formula  symmetry  system  method  strain energy E$_s$ [meV per atom]  mean biaxial stress (tension positive) [GPa]
Cd$_2$HgS$_3$ (cadmium mercury sulfide)  I-4m2, #119  +1% biaxial strain in the (001) plane  PBEsol  0.650  0.461
Ti-Co-Al compound TiCo$_2$Al$_2$  I4/mmm, #139  +2% biaxial strain in the (001) plane, other dimensions held  PET-OMat-S (machine-learned potential)  8.757  5.062